Relaxed structures from a DFT study of Ni on Ge's site at the 90° Shockley partial in Ge (Fd-3m)

They can include metastable forms and reference structures, such as a clean host or a free molecule. Learned potentials proposed many of the starting structures, and made any amorphous part.

The defect in the dipole's cell (Ge575Ni, net moment 2 μB), relaxed in r2SCAN:
576
Lattice="19.6666 -19.7399 -0.006 21.9507 19.7399 -0.0039 0 0 16.0607" pbc="T T T"
Ge 24.101 -13.554 0.042
Ge 19.498 -12.73 0.047
Ge 26.369 -12.688 0.028
Ge 12.456 -10.279 0.038
Ge 19.459 -10.27 -0.005
Ge 14.796 -9.448 0.002
Ge 32.079 6.053 0.048
Ge 27.414 9.459 -0.002
Ge 29.753 10.293 0.035
Ge 15.836 12.701 0.032
Ge 22.712 12.749 0.041
Ge 18.103 13.571 0.043
Ge 21.934 -16.849 0.11
Ge 17.291 -16.011 0.099
Ge 17.184 -13.549 0.055
Ge 7.8 -6.943 0.058
Ge 10.132 -6.04 0.051
Ge 10.12 -3.518 0.072
Ge 33.169 -3.016 0.109
Ge 5.277 -2.867 0.118
Ge 36.935 2.885 0.112
Ge 9.039 3.029 0.117
Ge 32.09 3.53 0.068
Ge 4.538 3.732 0.104
Ge 34.411 6.957 0.054
Ge 25.024 13.57 0.051
Ge 18.003 16.025 0.101
Ge 24.92 16.032 0.099
Ge 20.272 16.87 0.108
Ge 39.626 -0.408 0.201
Ge 2.585 0.428 0.21
Ge 4.939 -0.406 0.273
Ge 37.271 0.425 0.267
Ge 32.724 -0.638 0.545
Ge 9.486 0.651 0.549
Ge 30.347 -0.656 1.486
Ge 11.863 0.666 1.49
Ge 16.448 -0.415 1.758
Ge 23.401 -0.406 1.818
Ge 18.808 0.411 1.82
Ge 25.761 0.424 1.757
Ge 29.773 -10.224 1.932
Ge 32.087 -7.089 1.928
Ge 18.332 -6.988 1.948
Ge 25.225 -6.987 1.936
Ge 20.664 -6.167 1.94
Ge 27.526 -6.184 1.911
Ge 20.775 -3.704 1.894
Ge 27.587 -3.744 1.871
Ge 13.73 -3.629 1.896
Ge 29.9 -3.036 1.857
Ge 16.133 -2.865 1.886
Ge 23.108 -2.859 1.883
Ge 19.101 2.864 1.884
Ge 26.077 2.873 1.886
Ge 12.307 3.048 1.862
Ge 28.48 3.64 1.893
Ge 21.433 3.708 1.894
Ge 14.621 3.751 1.872
Ge 14.68 6.192 1.916
Ge 21.544 6.172 1.939
Ge 16.98 6.996 1.938
Ge 23.874 6.999 1.949
Ge 10.118 7.102 1.935
Ge 12.431 10.236 1.938
Ge 22.953 -12.727 2.044
Ge 15.973 -10.264 2.017
Ge 22.91 -10.271 1.995
Ge 18.303 -9.452 2.006
Ge 11.29 -9.42 2.047
Ge 25.203 -9.433 1.978
Ge 11.304 -6.911 2.046
Ge 34.358 -6.244 2.039
Ge 13.663 -6.114 1.958
Ge 28.547 6.125 1.956
Ge 7.847 6.258 2.048
Ge 30.907 6.923 2.043
Ge 17.001 9.443 1.982
Ge 30.921 9.433 2.043
Ge 23.908 9.465 1.996
Ge 19.291 10.287 1.994
Ge 26.237 10.283 2.01
Ge 19.254 12.745 2.044
Ge 18.479 -16.839 2.117
Ge 20.77 -16.007 2.109
Ge 13.674 -13.578 2.072
Ge 20.657 -13.549 2.068
Ge 16 -12.738 2.06
Ge 6.588 -6.143 2.071
Ge 34.299 -3.812 2.105
Ge 6.508 -3.668 2.111
Ge 36.521 -2.881 2.114
Ge 8.828 -2.767 2.12
Ge 33.385 2.782 2.116
Ge 5.686 2.898 2.122
Ge 35.703 3.686 2.105
Ge 7.909 3.826 2.112
Ge 26.214 12.756 2.052
Ge 21.547 13.575 2.055
Ge 21.439 16.034 2.107
Ge 23.731 16.863 2.116
Ge 1.471 -0.41 2.212
Ge 40.74 0.436 2.201
Ge 36.162 -0.428 2.299
Ge 6.05 0.446 2.304
Ge 8.43 -0.324 2.486
Ge 33.781 0.339 2.481
Ge 12.928 -0.313 3.572
Ge 29.281 0.323 3.569
Ge 26.881 -0.415 3.739
Ge 15.326 0.422 3.741
Ge 19.929 -0.421 3.834
Ge 22.281 0.426 3.833
Ge 28.626 -9.443 3.942
Ge 28.629 -7.024 3.923
Ge 30.945 -6.322 3.923
Ge 24.109 -6.15 3.939
Ge 30.95 -3.92 3.89
Ge 17.283 -3.699 3.9
Ge 24.219 -3.69 3.894
Ge 19.642 -2.878 3.898
Ge 26.536 -2.861 3.87
Ge 12.56 -2.763 3.897
Ge 29.652 2.773 3.892
Ge 15.671 2.869 3.872
Ge 22.568 2.882 3.898
Ge 17.989 3.694 3.895
Ge 24.927 3.708 3.9
Ge 11.257 3.932 3.894
Ge 18.093 6.155 3.941
Ge 11.26 6.334 3.931
Ge 13.577 7.034 3.928
Ge 13.579 9.454 3.947
Ge 26.368 -12.688 4.043
Ge 26.335 -10.254 3.99
Ge 21.766 -9.456 4.004
Ge 14.802 -9.446 4.024
Ge 14.826 -6.963 3.969
Ge 21.799 -6.991 3.956
Ge 17.178 -6.166 3.951
Ge 25.031 6.175 3.952
Ge 20.403 6.995 3.951
Ge 27.384 6.975 3.968
Ge 20.435 9.457 3.997
Ge 27.415 9.459 4.013
Ge 15.869 10.265 3.994
Ge 22.746 10.286 4.009
Ge 29.754 10.292 4.049
Ge 15.838 12.702 4.047
Ge 21.931 -16.842 4.128
Ge 17.291 -16.004 4.114
Ge 24.1 -13.555 4.059
Ge 17.19 -13.54 4.078
Ge 19.501 -12.713 4.075
Ge 12.46 -10.277 4.054
Ge 19.441 -10.247 4.051
Ge 7.801 -6.943 4.072
Ge 10.133 -6.041 4.067
Ge 10.12 -3.518 4.088
Ge 33.168 -3.015 4.124
Ge 5.277 -2.866 4.133
Ge 36.936 2.888 4.127
Ge 9.038 3.03 4.132
Ge 32.092 3.532 4.084
Ge 4.538 3.731 4.119
Ge 32.081 6.054 4.064
Ge 34.414 6.96 4.071
Ge 22.713 12.749 4.055
Ge 18.105 13.572 4.058
Ge 25.025 13.569 4.066
Ge 18.003 16.029 4.117
Ge 24.921 16.032 4.113
Ge 20.274 16.872 4.124
Ge 39.627 -0.403 4.216
Ge 2.585 0.431 4.227
Ge 4.939 -0.405 4.289
Ge 37.272 0.427 4.283
Ge 32.726 -0.636 4.56
Ge 9.486 0.651 4.564
Ge 30.348 -0.655 5.501
Ge 11.862 0.667 5.505
Ge 16.448 -0.417 5.774
Ge 23.401 -0.406 5.834
Ge 18.807 0.409 5.835
Ge 25.761 0.424 5.772
Ge 29.773 -10.224 5.947
Ge 32.087 -7.088 5.943
Ge 27.527 -6.183 5.926
Ge 20.776 -3.707 5.909
Ge 27.587 -3.743 5.887
Ge 13.73 -3.633 5.912
Ge 29.9 -3.036 5.872
Ge 16.133 -2.869 5.903
Ge 23.106 -2.861 5.898
Ge 19.101 2.864 5.899
Ge 26.078 2.874 5.901
Ge 12.306 3.048 5.877
Ge 28.48 3.64 5.908
Ge 21.433 3.707 5.909
Ge 14.62 3.753 5.888
Ge 14.679 6.194 5.932
Ge 22.903 -10.262 6.031
Ge 16.014 -10.245 6.032
Ge 25.202 -9.434 5.994
Ge 18.329 -7.013 5.956
Ge 25.226 -6.989 5.952
Ge 20.653 -6.174 5.961
Ge 13.667 -6.118 5.976
Ge 28.547 6.126 5.971
Ge 21.545 6.172 5.954
Ge 16.98 6.997 5.954
Ge 23.874 6.998 5.964
Ge 10.118 7.101 5.95
Ge 17.001 9.444 5.998
Ge 23.909 9.465 6.011
Ge 12.432 10.236 5.953
Ge 19.292 10.287 6.009
Ge 26.238 10.282 6.025
Ge 18.479 -16.832 6.132
Ge 20.768 -15.998 6.13
Ge 13.681 -13.572 6.088
Ge 20.639 -13.524 6.112
Ge 16.006 -12.721 6.081
Ge 22.945 -12.722 6.055
Ge 18.376 -9.482 6.149
Ge 11.291 -9.421 6.061
Ge 11.306 -6.911 6.061
Ge 34.36 -6.244 6.054
Ge 6.589 -6.144 6.086
Ge 34.299 -3.81 6.12
Ge 6.508 -3.668 6.126
Ge 36.522 -2.879 6.13
Ge 8.828 -2.767 6.136
Ge 33.387 2.783 6.132
Ge 5.685 2.899 6.139
Ge 35.707 3.691 6.12
Ge 7.908 3.827 6.127
Ge 7.846 6.259 6.064
Ge 30.906 6.924 6.058
Ge 30.922 9.433 6.057
Ge 19.254 12.745 6.059
Ge 26.214 12.756 6.067
Ge 21.548 13.574 6.07
Ge 21.439 16.033 6.121
Ge 23.732 16.861 6.129
Ge 1.472 -0.412 6.226
Ge 40.743 0.438 6.218
Ge 36.162 -0.423 6.316
Ge 6.051 0.447 6.319
Ge 8.431 -0.324 6.502
Ge 33.781 0.34 6.498
Ge 12.927 -0.313 7.587
Ge 29.28 0.323 7.584
Ge 19.928 -0.423 7.848
Ge 26.88 -0.417 7.754
Ge 15.326 0.421 7.757
Ge 22.28 0.425 7.847
Ge 28.628 -7.025 7.938
Ge 30.945 -6.322 7.939
Ge 30.949 -3.92 7.905
Ge 17.283 -3.707 7.916
Ge 24.214 -3.697 7.907
Ge 19.64 -2.881 7.911
Ge 26.532 -2.864 7.885
Ge 12.56 -2.764 7.911
Ge 29.651 2.774 7.907
Ge 15.67 2.869 7.887
Ge 22.567 2.882 7.913
Ge 17.988 3.694 7.91
Ge 24.927 3.708 7.915
Ge 11.256 3.932 7.91
Ge 11.26 6.334 7.946
Ge 13.576 7.035 7.943
Ni 19.452 -10.287 8.014
Ge 26.333 -10.254 8.005
Ge 14.805 -9.459 8.031
Ge 21.616 -9.526 7.993
Ge 28.626 -9.444 7.957
Ge 14.831 -6.972 7.985
Ge 21.791 -7.042 7.958
Ge 17.187 -6.179 7.962
Ge 24.096 -6.162 7.95
Ge 18.093 6.155 7.956
Ge 25.031 6.175 7.967
Ge 20.403 6.995 7.966
Ge 27.384 6.974 7.983
Ge 13.578 9.455 7.963
Ge 20.435 9.458 8.012
Ge 27.415 9.459 8.028
Ge 15.869 10.266 8.01
Ge 22.746 10.285 8.024
Ge 21.932 -16.85 8.138
Ge 17.304 -15.994 8.131
Ge 24.092 -13.551 8.072
Ge 17.219 -13.514 8.089
Ge 26.363 -12.689 8.058
Ge 19.513 -12.589 8.107
Ge 12.461 -10.277 8.067
Ge 7.801 -6.943 8.088
Ge 10.133 -6.042 8.081
Ge 10.121 -3.519 8.103
Ge 33.168 -3.016 8.139
Ge 5.277 -2.867 8.149
Ge 36.941 2.899 8.142
Ge 9.037 3.03 8.147
Ge 32.091 3.532 8.098
Ge 4.537 3.734 8.135
Ge 32.08 6.055 8.078
Ge 34.412 6.959 8.084
Ge 29.754 10.292 8.064
Ge 15.837 12.702 8.062
Ge 22.713 12.748 8.071
Ge 18.106 13.572 8.073
Ge 25.025 13.569 8.081
Ge 18.004 16.028 8.131
Ge 24.921 16.032 8.128
Ge 20.276 16.87 8.137
Ge 39.628 -0.405 8.231
Ge 2.587 0.426 8.239
Ge 4.941 -0.407 8.303
Ge 37.278 0.432 8.298
Ge 32.723 -0.637 8.575
Ge 9.486 0.652 8.58
Ge 30.345 -0.656 9.516
Ge 11.862 0.667 9.52
Ge 16.448 -0.419 9.788
Ge 23.4 -0.409 9.847
Ge 18.807 0.409 9.85
Ge 25.76 0.422 9.786
Ge 18.357 -9.54 9.887
Ge 27.523 -6.186 9.94
Ge 20.775 -3.714 9.919
Ge 27.585 -3.746 9.9
Ge 13.73 -3.634 9.927
Ge 29.898 -3.038 9.887
Ge 16.133 -2.871 9.916
Ge 23.104 -2.864 9.91
Ge 19.101 2.864 9.914
Ge 26.077 2.873 9.916
Ge 12.306 3.048 9.892
Ge 28.48 3.64 9.923
Ge 21.433 3.707 9.924
Ge 14.62 3.753 9.903
Ge 14.679 6.194 9.947
Ge 15.994 -10.256 10.047
Ge 22.885 -10.268 9.985
Ge 29.773 -10.224 9.963
Ge 25.19 -9.438 10.001
Ge 32.087 -7.088 9.958
Ge 18.337 -7.043 9.96
Ge 25.221 -6.992 9.96
Ge 20.654 -6.185 9.95
Ge 13.666 -6.119 9.985
Ge 28.547 6.125 9.986
Ge 21.545 6.172 9.969
Ge 16.98 6.997 9.969
Ge 23.874 6.998 9.98
Ge 10.117 7.101 9.965
Ge 17.001 9.444 10.013
Ge 23.909 9.465 10.026
Ge 12.431 10.236 9.969
Ge 19.292 10.287 10.025
Ge 26.238 10.282 10.04
Ge 18.479 -16.838 10.146
Ge 20.773 -16.019 10.14
Ge 13.673 -13.579 10.102
Ge 20.648 -13.557 10.072
Ge 15.996 -12.732 10.08
Ge 22.944 -12.726 10.077
Ge 11.29 -9.422 10.075
Ge 11.306 -6.912 10.077
Ge 34.359 -6.243 10.069
Ge 6.589 -6.144 10.101
Ge 34.299 -3.81 10.135
Ge 6.509 -3.669 10.142
Ge 36.522 -2.879 10.143
Ge 33.384 2.781 10.145
Ge 35.703 3.686 10.136
Ge 7.907 3.827 10.143
Ge 7.845 6.258 10.076
Ge 30.906 6.923 10.073
Ge 30.921 9.433 10.073
Ge 19.254 12.745 10.074
Ge 26.214 12.756 10.082
Ge 21.548 13.574 10.084
Ge 21.439 16.033 10.136
Ge 23.732 16.861 10.145
Ge 8.828 -2.767 10.15
Ge 1.472 -0.413 10.241
Ge 40.742 0.434 10.232
Ge 5.684 2.898 10.153
Ge 36.162 -0.424 10.328
Ge 6.05 0.446 10.335
Ge 8.43 -0.325 10.517
Ge 33.78 0.338 10.512
Ge 12.927 -0.314 11.602
Ge 29.279 0.322 11.599
Ge 26.88 -0.417 11.769
Ge 15.326 0.42 11.771
Ge 30.949 -3.92 11.92
Ge 17.287 -3.713 11.923
Ge 24.217 -3.692 11.922
Ge 19.643 -2.884 11.923
Ge 26.535 -2.863 11.899
Ge 12.56 -2.764 11.925
Ge 19.929 -0.425 11.861
Ge 22.281 0.424 11.862
Ge 29.65 2.772 11.922
Ge 15.67 2.868 11.902
Ge 22.567 2.881 11.927
Ge 17.988 3.693 11.925
Ge 24.927 3.707 11.93
Ge 11.256 3.932 11.925
Ge 19.438 -10.264 12.001
Ge 26.328 -10.255 12.016
Ge 14.794 -9.45 12.044
Ge 21.761 -9.461 12.008
Ge 28.621 -9.444 11.97
Ge 14.826 -6.968 11.999
Ge 21.796 -6.997 11.969
Ge 28.626 -7.025 11.953
Ge 30.943 -6.323 11.953
Ge 17.184 -6.189 11.965
Ge 24.106 -6.153 11.964
Ge 18.093 6.155 11.971
Ge 25.031 6.175 11.982
Ge 11.26 6.334 11.961
Ge 13.576 7.035 11.958
Ge 20.403 6.995 11.981
Ge 27.384 6.974 11.998
Ge 13.578 9.454 11.979
Ge 20.435 9.457 12.027
Ge 27.415 9.459 12.043
Ge 15.869 10.266 12.025
Ge 22.746 10.285 12.039
Ge 17.29 -16.009 12.145
Ge 24.1 -13.556 12.085
Ge 17.189 -13.546 12.093
Ge 19.504 -12.727 12.084
Ge 26.368 -12.688 12.074
Ge 12.454 -10.28 12.084
Ge 7.8 -6.944 12.103
Ge 10.133 -6.041 12.096
Ge 10.12 -3.518 12.118
Ge 32.09 3.53 12.113
Ge 32.078 6.052 12.094
Ge 34.409 6.957 12.099
Ge 29.754 10.292 12.079
Ge 15.837 12.702 12.077
Ge 22.712 12.749 12.086
Ge 18.104 13.572 12.087
Ge 25.025 13.569 12.096
Ge 18.003 16.028 12.146
Ge 24.921 16.032 12.144
Ge 21.935 -16.855 12.155
Ge 33.168 -3.016 12.155
Ge 5.278 -2.869 12.164
Ge 39.626 -0.406 12.247
Ge 36.935 2.885 12.158
Ge 9.037 3.03 12.162
Ge 4.538 3.73 12.151
Ge 20.274 16.87 12.153
Ge 4.941 -0.408 12.319
Ge 2.587 0.423 12.256
Ge 37.271 0.424 12.314
Ge 32.724 -0.638 12.591
Ge 9.485 0.651 12.595
Ge 30.346 -0.656 13.531
Ge 11.862 0.667 13.535
Ge 16.449 -0.421 13.8
Ge 25.761 0.423 13.802
Ge 20.775 -3.706 13.938
Ge 27.587 -3.744 13.916
Ge 13.73 -3.632 13.941
Ge 29.9 -3.037 13.902
Ge 16.135 -2.874 13.928
Ge 23.107 -2.86 13.926
Ge 23.4 -0.407 13.864
Ge 18.809 0.408 13.864
Ge 19.101 2.863 13.928
Ge 26.077 2.873 13.931
Ge 12.306 3.048 13.907
Ge 28.479 3.64 13.938
Ge 21.433 3.707 13.939
Ge 14.619 3.752 13.917
Ge 22.907 -10.273 14.029
Ge 29.77 -10.225 13.977
Ge 18.302 -9.458 14.031
Ge 25.2 -9.434 14.021
Ge 32.086 -7.089 13.973
Ge 18.332 -6.993 13.989
Ge 25.223 -6.988 13.977
Ge 20.664 -6.17 13.976
Ge 27.525 -6.184 13.956
Ge 13.664 -6.116 14.002
Ge 28.546 6.125 14.002
Ge 14.679 6.193 13.962
Ge 21.545 6.171 13.984
Ge 16.979 6.997 13.983
Ge 23.874 6.998 13.995
Ge 10.118 7.101 13.981
Ge 17.001 9.444 14.028
Ge 23.908 9.465 14.041
Ge 12.429 10.236 13.983
Ge 19.291 10.287 14.039
Ge 13.673 -13.58 14.116
Ge 20.658 -13.556 14.103
Ge 15.999 -12.741 14.098
Ge 22.953 -12.729 14.086
Ge 15.971 -10.267 14.057
Ge 11.288 -9.421 14.092
Ge 11.304 -6.912 14.091
Ge 34.357 -6.245 14.084
Ge 6.588 -6.144 14.116
Ge 34.298 -3.812 14.15
Ge 7.847 6.258 14.093
Ge 30.905 6.922 14.089
Ge 30.919 9.432 14.089
Ge 26.238 10.283 14.056
Ge 19.253 12.745 14.089
Ge 26.213 12.756 14.098
Ge 21.547 13.574 14.1
Ge 18.48 -16.841 14.16
Ge 20.772 -16.013 14.153
Ge 6.508 -3.669 14.158
Ge 36.52 -2.882 14.16
Ge 8.827 -2.767 14.166
Ge 40.74 0.434 14.248
Ge 33.384 2.781 14.161
Ge 5.686 2.898 14.168
Ge 35.702 3.684 14.15
Ge 7.909 3.826 14.158
Ge 21.438 16.033 14.152
Ge 23.731 16.861 14.161
Ge 1.471 -0.414 14.257
Ge 36.161 -0.429 14.346
Ge 6.05 0.446 14.35
Ge 8.43 -0.325 14.533
Ge 33.78 0.338 14.527
Ge 12.927 -0.312 15.617
Ge 29.28 0.322 15.614
Ge 26.881 -0.416 15.784
Ge 15.327 0.419 15.785
Ge 30.95 -3.92 15.935
Ge 17.283 -3.7 15.945
Ge 24.218 -3.689 15.939
Ge 19.644 -2.877 15.942
Ge 26.536 -2.862 15.915
Ge 12.56 -2.762 15.941
Ge 19.928 -0.422 15.879
Ge 22.281 0.427 15.878
Ge 29.65 2.772 15.938
Ge 15.671 2.868 15.916
Ge 22.567 2.882 15.943
Ge 17.989 3.693 15.939
Ge 24.927 3.708 15.945
Ge 11.257 3.932 15.94
Ge 26.333 -10.253 16.034
Ge 21.77 -9.448 16.038
Ge 28.625 -9.443 15.987
Ge 14.825 -6.963 16.015
Ge 21.801 -6.987 15.994
Ge 28.628 -7.024 15.968
Ge 30.944 -6.322 15.969
Ge 17.179 -6.168 15.993
Ge 24.112 -6.149 15.982
Ge 18.093 6.154 15.986
Ge 25.031 6.175 15.997
Ge 11.261 6.334 15.976
Ge 13.576 7.034 15.974
Ge 20.403 6.995 15.996
Ge 27.384 6.975 16.014
Ge 13.577 9.454 15.993
Ge 20.435 9.458 16.042
Ge 15.868 10.265 16.04
Ge 22.746 10.285 16.054
